MIM capacitor with TiN(001) electrodes, amorphous HfO2 and amorphous SiO2 dielectrics and 1.7 added O per nm², Hf atom (bonded to 7 O at 2.04 to 2.57 Å; 2.9 Å into the amorphous HfO2 from the electrode's outer plane) in a stack | PBEsol ΔSCF on r2SCAN geometries (remark: atoms' shifts narrowly missed their lab check; one small model of the interface; a final state screened by an electron from the metal, up to 1 eV under the poorly screened one; the oxide's binding energies are probably too high) | Hf 4f binding energy relative to gas-phase HfF4 (solid referenced to the Fermi level, gas to the vacuum level) -8.01 eV
HfSiO4 on (001)-oriented Si, mean line of the regular Hf atoms inside the amorphous HfSiO4 in a stack | HSE06 ΔSCF (remark: one small model of the interface) | difference of the Hf 4f binding energy from that of gaseous HfF4 (the solid's counted from the valence band maximum of Si, and the gas's from the vacuum level) -8.24 eV